{"compound": "monoclinic RhCoTi2As2", "space_group": "Pm, No. 6", "method": "r²SCAN + SOC", "valence spin splitting [meV]": 0.00, "conduction spin splitting [meV]": 2}
{"compound": "monoclinic ScCa2NaTe4", "space_group": "P2/m, No. 10", "method": "r²SCAN + SOC", "valence spin splitting [meV]": 0.00, "valence spin splitting coefficient α [eV Å]": 0.00, "conduction spin splitting [meV]": 0.00, "conduction spin splitting coefficient α [eV Å]": 0.00}
{"compound": "monoclinic C7H4S3", "space_group": "C2/c, No. 15", "method": "r²SCAN + SOC", "valence spin splitting [meV]": 0.00, "valence spin splitting coefficient α [eV Å]": 0.00, "conduction spin splitting [meV]": 0.00, "conduction spin splitting coefficient α [eV Å]": 0.00}
{"compound": "triclinic RbPoO3H", "space_group": "P-1, No. 2", "method": "r²SCAN + SOC", "valence spin splitting [meV]": 0.00, "valence spin splitting coefficient α [eV Å]": 0.00, "conduction spin splitting [meV]": 0.00, "conduction spin splitting coefficient α [eV Å]": 0.00}
{"compound": "orthorhombic VCa2N3", "space_group": "Cmce, No. 64", "method": "r²SCAN + SOC", "valence spin splitting [meV]": 0.00, "valence spin splitting coefficient α [eV Å]": 0.00, "conduction spin splitting [meV]": 0.00, "conduction spin splitting coefficient α [eV Å]": 0.00}
{"compound": "triclinic TiRb4O4", "space_group": "P-1, No. 2", "method": "r²SCAN + SOC", "valence spin splitting [meV]": 0.00, "valence spin splitting coefficient α [eV Å]": 0.00, "conduction spin splitting [meV]": 0.00, "conduction spin splitting coefficient α [eV Å]": 0.00}
{"compound": "monoclinic C15H17NO5S2", "space_group": "P2_1, No. 4", "method": "r²SCAN + SOC", "valence spin splitting [meV]": 0.00, "conduction spin splitting [meV]": 0.00}
{"compound": "triclinic C26H22Br2N2O2", "space_group": "P-1, No. 2", "method": "r²SCAN + SOC", "valence spin splitting [meV]": 0.00, "valence spin splitting coefficient α [eV Å]": 0.00, "conduction spin splitting [meV]": 0.00, "conduction spin splitting coefficient α [eV Å]": 0.00}
{"compound": "tetragonal In3Hg2Ag3Te8", "space_group": "P-4, No. 81", "method": "r²SCAN + SOC", "valence spin splitting [meV]": 0.00, "valence spin splitting coefficient α [eV Å]": 0.17, "conduction spin splitting [meV]": 0.00, "conduction spin splitting coefficient α [eV Å]": 0.07}
{"compound": "orthorhombic InHg2KS4", "space_group": "I222, No. 23", "method": "r²SCAN + SOC", "valence spin splitting [meV]": 15, "conduction spin splitting [meV]": 0.00, "conduction spin splitting coefficient α [eV Å]": 0.15}
{"compound": "tetragonal Tl2GeIBr3", "space_group": "I4mm, No. 107", "method": "r²SCAN + SOC", "valence spin splitting [meV]": 0.00, "valence spin splitting coefficient α [eV Å]": 0.07, "conduction spin splitting [meV]": 0.00, "conduction spin splitting coefficient α [eV Å]": 0.06}
{"compound": "CsRbGeI4", "space_group": "I4mm", "method": "r²SCAN + SOC", "valence spin splitting [meV]": 0.00, "valence spin splitting coefficient α [eV Å]": 0.18, "conduction spin splitting [meV]": 0.00, "conduction spin splitting coefficient α [eV Å]": 0.11}
{"compound": "monoclinic C6H12O6", "space_group": "P2_1, No. 4", "method": "r²SCAN + SOC", "valence spin splitting [meV]": 0.00, "conduction spin splitting [meV]": 0.00}
{"compound": "monoclinic Bi3O4F", "space_group": "C2, No. 5", "method": "r²SCAN + SOC", "valence spin splitting [meV]": 1, "conduction spin splitting [meV]": 28, "conduction spin splitting coefficient α [eV Å]": 0.27}
{"compound": "CsAgPdCl6", "space_group": "P312", "method": "r²SCAN + SOC", "valence spin splitting [meV]": 6, "conduction spin splitting [meV]": 1}
{"compound": "K2CaTiO4", "space_group": "Pmn21", "method": "r²SCAN + SOC", "valence spin splitting [meV]": 1, "conduction spin splitting [meV]": 0.00}
{"compound": "InRhO3", "space_group": "Pnma", "method": "r²SCAN + SOC", "valence spin splitting [meV]": 0.00, "valence spin splitting coefficient α [eV Å]": 0.00, "conduction spin splitting [meV]": 0.00, "conduction spin splitting coefficient α [eV Å]": 0.00}
{"compound": "triclinic C36H30As2N2O4Pd", "space_group": "P-1, No. 2", "method": "r²SCAN + SOC", "valence spin splitting [meV]": 0.00, "valence spin splitting coefficient α [eV Å]": 0.00, "conduction spin splitting [meV]": 0.00, "conduction spin splitting coefficient α [eV Å]": 0.00}
{"compound": "hexagonal Al6B5O15F3", "space_group": "P6_3/m, No. 176", "method": "r²SCAN + SOC", "valence spin splitting [meV]": 0.00, "valence spin splitting coefficient α [eV Å]": 0.00, "conduction spin splitting [meV]": 0.00, "conduction spin splitting coefficient α [eV Å]": 0.00}
{"compound": "Ba5Ti2N6", "space_group": "P-1", "method": "r²SCAN + SOC", "valence spin splitting [meV]": 0.00, "valence spin splitting coefficient α [eV Å]": 0.00, "conduction spin splitting [meV]": 0.00, "conduction spin splitting coefficient α [eV Å]": 0.00}
{"compound": "orthorhombic WBa3O5Cl2", "space_group": "Cmcm, No. 63", "method": "r²SCAN + SOC", "valence spin splitting [meV]": 0.00, "valence spin splitting coefficient α [eV Å]": 0.00, "conduction spin splitting [meV]": 0.00, "conduction spin splitting coefficient α [eV Å]": 0.00}
{"compound": "KTlCu2Cl4", "space_group": "I222", "method": "r²SCAN + SOC", "valence spin splitting [meV]": 0.00, "conduction spin splitting [meV]": 250, "conduction spin splitting coefficient α [eV Å]": 1.2}
{"compound": "AlNbO4", "space_group": "C2/m", "method": "r²SCAN + SOC", "valence spin splitting [meV]": 0.00, "valence spin splitting coefficient α [eV Å]": 0.00, "conduction spin splitting [meV]": 0.00, "conduction spin splitting coefficient α [eV Å]": 0.00}
{"compound": "orthorhombic calcium magnesium oxide (CaMgO2)", "space_group": "Pnma, No. 62", "method": "r²SCAN + SOC", "valence spin splitting [meV]": 0.00, "valence spin splitting coefficient α [eV Å]": 0.00, "conduction spin splitting [meV]": 0.00, "conduction spin splitting coefficient α [eV Å]": 0.00}